Computed values

PBE+D3(BJ) run on ordered In0.5Ga0.5S [No. 187], under biaxial strain of +1.5% in the (0001) plane finished: volume per atom = 24 Å^3/atom